Computed values

Task: estimate the PBEsol result for w-BeO:Mg with Mg at 41.7% of cation sites (zero pressure, one Be28Mg20O48 SQS, single-domain state) (remark: not checked against measurements).
Answer: elastic constant C11 230 GPa, elastic constant C12 106 GPa, elastic constant C13 112 GPa, elastic constant C33 211 GPa and elastic constant C44 80 GPa

Q: What does HSE06 on r2SCAN+rVV10 geometries give for the 180° ferroelectric domain wall parallel to (100) in the polar orthorhombic (Pca2_1) phase of Hf0.5Zr0.5O2 (with the tetragonal pattern kept and the polar layers in register, cations ordered in planes that alternate along c, at +1% biaxial strain across the polar axis) (remark: not checked against measurements)?
A: The calculated bandgap (of a single domain, on the supercell's k-mesh) is 5.6 eV, the calculated bandgap (with the walls, on the supercell's k-mesh) is 5.3 eV, the VBM position relative to the single-domain VBM is 0.16 eV and the CBO relative to a single domain is -0.10 eV.

Q: What does r2SCAN+rVV10 give for a surface O atom (bonded to H and 2 Ti; 1.1 Å below the adsorbate-free surface's top heavy atom) beside reacted MoF6 (split into F5MoO (with O from the slab, on Ti) and F (on Ti)) on hydroxylated anatase TiO2(001), with 4.7 terminal OH per nm² (coverage 0.78 per nm²) (remark: the real surface's full reconstruction is left out; other products may be lower)?
A: The O–H bond length is 0.97 angstrom, the shortest O-Ti bond distance is 1.91 angstrom and the longest O–Ti bond length is 2.12 angstrom.

Q: What does scalar-relativistic r2SCAN give for an isolated neutral W–Tl atom pair (energetically most favorable electronic state identified)?
A: The E_HOMO at R = 1.6 Å is -4.25 eV, the E_HOMO at R = 1.8 Å is -4.12 eV, the E_HOMO at R = 2 Å is -3.87 eV, the E_HOMO at R = 2.2 Å is -3.61 eV, the E_HOMO at R = 2.4 Å is -4.02 eV and the E_HOMO at R = 2.6 Å is -4.02 eV.

Task: estimate the ωB97X-D3(BJ) result for gaseous SiH2(OEt)2⁺ (doublet, cation of: diethoxysilane).
Answer: net Hirshfeld charge on the Si atom 0.54 e, net Hirshfeld charge on each monatomic H ligand of the central Si -0.02 e, least positive Hirshfeld charge on one ethoxo ligand 0.02 e, most positive Hirshfeld charge on one ethoxo ligand 0.48 e, Hirshfeld atomic spin population of silicon 0.03 and Hirshfeld spin population per terminal H on the central Si 0.03

Task: estimate the r2SCAN+rVV10 result for a C atom (in C5H11O2; bonded to 3 H and C; one of 3 alike) of reacted tBuCOOH (turned into C5H11O2 (with H from the slab, on Si)) on H-terminated Si0.5Ge0.5(100)-(2×1) (one H per dimer atom) (surface coverage 0.82 nm⁻²) (remark: one random arrangement of the alloy; other products may be lower).
Answer: C–H bond length 1.09 angstrom, bond distance R(C–C) 1.53 angstrom and vertical distance above the highest heavy atom of the adsorbate-free surface 4.7 angstrom

Task: estimate the binary-encounter-Bethe (BEB) theory on Hartree-Fock orbitals with an ωB97M-V threshold result for gaseous SnMe4 (name: tetramethyltin) (remark: not checked against measurements).
Answer: electron collisional ionisation rate coefficient in a Maxwellian plasma with kT_e = 2 eV 5.4e-16 m³/s, electron collisional ionisation rate coefficient in a Maxwellian plasma with kT_e = 3 eV 4e-15 m³/s, electron collisional ionisation rate coefficient in a Maxwellian plasma with kT_e = 5 eV 2.5e-14 m³/s and electron collisional ionisation rate coefficient in a Maxwellian plasma with kT_e = 10 eV 1.2e-13 m³/s

Q: What does r2SCAN give for co-substituted orthorhombic HfO2 (space group Pbcn, No. 60) with 3.12% V occupancy of the cation sites and 1.56% N occupancy of the anion sites (zero pressure, one Hf31VO63N SQS) (remark: not checked against measurements)?
A: The total energy relative to the ferroelectric orthorhombic phase (Pca21) is 9.1 meV per formula unit.

Q: What does HSE06 on r2SCAN geometries give for an extra La atom in amorphous La2O3 (Fermi level at mid-gap) (remark: not checked against measurements; a learned potential made the glass)?
A: The most stable charge state is 3 e.

Q: What does HSE06 (partly with r2SCAN force constants) + T-matrix and Boltzmann transport give for Pd on C's site in C [Fd-3m] (charge -1, 3 unpaired electrons, no free-carrier scattering) (remark: the same calculation in r2SCAN missed its lab check on dopants that give free carriers; leaves out scattering by the defect's spin or reorientation; from a small supercell, whose images affect the defect strongly)?
A: The defect concentration at which κ_latt(300 K) is 10% below its defect-free value is 1.3e+18 per cm³ and the defect concentration at which κ_latt(300 K) is 50% below its defect-free value is 1.9e+19 per cm³.

Task: estimate the HSE06 result for a vacancy on the gallium sublattice in monoclinic InGaZnO4 [P2/m] (Ga and Zn ordered in rows, charge 0, spin 1/2, about C1 symmetry, nucleus: Zn with 5 O at 1.95 to 2.24 Å, 2.94 Å from the atom with the most spin) (remark: the state is in doubt; the isotropic part lacks core polarization).
Answer: ⁶⁷Zn Fermi contact parameter a -6.37 MHz and ⁶⁷Zn dipolar hyperfine coupling T (A∥ = a_iso + 2T) -0.41 MHz

Task: estimate the HSE06 result for interstitial hydrogen paired with a substitutional carbon impurity at the silicon site in α-quartz SiO2 (lowest-energy structure taken separately for each charge) (remark: not checked against measurements).
Answer: formation energy change ΔE_form at the VBM for defect charge -1 and a -1.5% hydrostatic change in cell volume -8 meV, formation energy change ΔE_form at the VBM for defect charge -1 and a +1.5% hydrostatic change in cell volume 8 meV, formation enthalpy change of the defect in charge state -1 with -2% equibiaxial strain in the (001) plane, Fermi energy at the valence-band edge -55 meV, formation enthalpy change of the defect in charge state -1 with +2% equibiaxial strain in the (001) plane, Fermi energy at the valence-band edge 34 meV, E_form(ε = -1%) − E_form(ε = 0), uniaxial σ ∥ [100], q = -1, EF = EV, lowest-energy orientation -42 meV and E_form(ε = +1%) − E_form(ε = 0), uniaxial σ ∥ [100], q = -1, EF = EV, lowest-energy orientation -34 meV